First-principles data

Compound & Space group & System & expt. & Theory & Remark & Surface energy [J/m²] \\
\hline
δ2-MoN & - & (10-10) slab, 5.0 Å film & - & MACE-MPA-0 (machine-learned potential) & - & 0.62 \\
hexagonal TaSi2 & - & (0001) slab, 13.1 Å film & - & vdW-DF2 & doubtful: it includes the strain energy of another functional's geometry & 1.87 \\
AuCuSn2 & Pnnm & (010) slab, 14.6 Å film & - & PBEsol & - & 0.78 \\
SiC & P63/mmc & (10-10) slab, 9.9 Å film & SiC (hexagonal, P63mc): mean surface energy = 3 J/m² & PET-OMat-S (machine-learned potential) & - & 2.61 \\
In2AlP2As & P3m1 & (11-20) surface, 4.2 Å film & - & LDA & doubtful: it includes the strain energy of another functional's geometry & 0.66 \\
TaW & Cmme & (110) slab, 5.2 Å film & - & r2SCAN & - & 3.35 \\
YOCl & P4/nmm & (101) slab, 13.2 Å film & - & LDA & - & 1.18 \\
HfZrO4 & P-421m & (001) surface, 6.4 Å film & - & PBEsol & - & 1.56 \\
ThCr2Si2-type BaCo2As2 & - & (101) slab, 3.8 Å film & - & LDA & doubtful: it includes the strain energy of another functional's geometry & 1.23 \\
CoNiSi4 & Pmmn & (100) slab, 7.5 Å film & - & PBEsol & - & 1.77 \\
TiAl2N3 & Pmmn & (010) slab, 8.2 Å film & - & MEAM (force field) & - & 1.68 \\
ordered In0.5Ga0.5P0.5As0.5 & R3m & (11-20) slab, 10.3 Å film & - & PBE+D4 & doubtful: it includes the strain energy of another functional's geometry & 0.73 \\
LaNiBN & P4/nmm & (001) slab, 22.1 Å film & - & PBEsol & - & 0.97 \\
alpha-PbO2-type GeO2 & Pbcn & (001) slab, 9.6 Å film & - & SevenNet-0 (machine-learned potential) & - & 1.00 \\
HfTaCN & R3m & (11-20) slab, 4.7 Å film & - & rev-vdW-DF2 & doubtful: it includes the strain energy of another functional's geometry & 3.48 \\
orthorhombic NiGe & Pnma & (010) surface, 7.0 Å film & - & PBE & - & 1.43 \\